VMoNb2O8 [No. 6]; GGA-PBEsol; magnetization M: 0.14 μB/atom
Pd2GdC2 [No. 70]; PBE+U; magnetization M: 1.43 μB/atom